{"compound": "Lu3Se4", "space_group": "I4/mmm, No. 139", "method": "r2SCAN+rVV10", "a-axis plasma frequency [eV]": 4.10, "b-axis plasma frequency [eV]": 4.10, "plasma frequency along the c axis [eV]": 3.29, "maximum directional plasma frequency ωp,max [eV]": 4.10}
{"compound": "AgHgZn", "space_group": "I4mm, No. 107", "method": "r2SCAN+rVV10", "a-axis plasma frequency [eV]": 8.60, "b-axis plasma frequency [eV]": 8.60, "plasma frequency along the c axis [eV]": 6.98, "maximum directional plasma frequency ωp,max [eV]": 8.60}
{"compound": "AlGe2S4", "space_group": "Fd-3m, No. 227", "method": "r2SCAN+rVV10", "a-axis plasma frequency [eV]": 2.57, "b-axis plasma frequency [eV]": 2.57, "plasma frequency along the c axis [eV]": 2.57, "maximum directional plasma frequency ωp,max [eV]": 2.57}
{"compound": "SnSb4", "space_group": "R-3m, No. 166", "method": "r2SCAN+rVV10", "a-axis plasma frequency [eV]": 9.69, "b-axis plasma frequency [eV]": 9.69, "plasma frequency along the c axis [eV]": 9.62, "maximum directional plasma frequency ωp,max [eV]": 9.69}
{"compound": "YSbTe4", "space_group": "P4/nmm, No. 129", "method": "r2SCAN", "a-axis plasma frequency [eV]": 8.25, "b-axis plasma frequency [eV]": 8.25, "plasma frequency along the c axis [eV]": 0.52, "largest minus smallest plasma energy calculated with r2SCAN [eV]": 7.73}
{"compound": "Ba2BiCdO6", "space_group": "Fm-3m, No. 225", "method": "r2SCAN+rVV10", "a-axis plasma frequency [eV]": 2.85, "b-axis plasma frequency [eV]": 2.85, "plasma frequency along the c axis [eV]": 2.85, "maximum directional plasma frequency ωp,max [eV]": 2.85}
{"compound": "Sc2AsTe", "space_group": "P63/mmc, No. 194", "method": "r2SCAN+rVV10", "a-axis plasma frequency [eV]": 3.96, "b-axis plasma frequency [eV]": 3.96, "plasma frequency along the c axis [eV]": 1.12, "maximum directional plasma frequency ωp,max [eV]": 3.96}
{"compound": "TaAu2", "space_group": "I4/mmm, No. 139", "method": "r2SCAN+rVV10", "a-axis plasma frequency [eV]": 4.29, "b-axis plasma frequency [eV]": 4.29, "plasma frequency along the c axis [eV]": 4.48, "maximum directional plasma frequency ωp,max [eV]": 4.48}
{"compound": "SnCl3", "space_group": "R-3c, No. 167", "method": "r2SCAN+rVV10", "a-axis plasma frequency [eV]": 2.12, "b-axis plasma frequency [eV]": 2.12, "plasma frequency along the c axis [eV]": 2.54, "maximum directional plasma frequency ωp,max [eV]": 2.54}
{"compound": "KBaSr2Sc2W2O12", "space_group": "P-4m2, No. 115", "method": "r2SCAN+rVV10", "a-axis plasma frequency [eV]": 2.43, "b-axis plasma frequency [eV]": 2.43, "plasma frequency along the c axis [eV]": 2.45, "maximum directional plasma frequency ωp,max [eV]": 2.45}
{"compound": "KTa2RuSe3", "space_group": "P21/m, No. 11", "method": "r2SCAN", "a-axis plasma frequency [eV]": 0.28, "b-axis plasma frequency [eV]": 2.93, "plasma frequency along the c axis [eV]": 0.29, "ωp,max/ωp,mid (r2SCAN)": 9.8}
{"compound": "CsIn3F6", "space_group": "Fm-3m, No. 225", "method": "r2SCAN+rVV10", "a-axis plasma frequency [eV]": 1.08, "b-axis plasma frequency [eV]": 1.08, "plasma frequency along the c axis [eV]": 1.08, "maximum directional plasma frequency ωp,max [eV]": 1.08}
{"compound": "PbBi3Sb6", "space_group": "R3m, No. 160", "method": "r2SCAN+rVV10", "a-axis plasma frequency [eV]": 3.56, "b-axis plasma frequency [eV]": 3.56, "plasma frequency along the c axis [eV]": 2.79, "maximum directional plasma frequency ωp,max [eV]": 3.56}
{"compound": "BiIrSe2", "space_group": "R-3m, No. 166", "method": "r2SCAN+rVV10", "a-axis plasma frequency [eV]": 5.08, "b-axis plasma frequency [eV]": 5.08, "plasma frequency along the c axis [eV]": 1.03, "maximum directional plasma frequency ωp,max [eV]": 5.08}
{"compound": "Ac2Po3S2", "space_group": "Cmcm, No. 63", "method": "r2SCAN", "a-axis plasma frequency [eV]": 7.42, "b-axis plasma frequency [eV]": 0.24, "plasma frequency along the c axis [eV]": 7.50}
{"compound": "Sn3SbAs2", "space_group": "I4/mmm, No. 139", "method": "r2SCAN+rVV10", "a-axis plasma frequency [eV]": 8.27, "b-axis plasma frequency [eV]": 8.27, "plasma frequency along the c axis [eV]": 7.98, "maximum directional plasma frequency ωp,max [eV]": 8.27}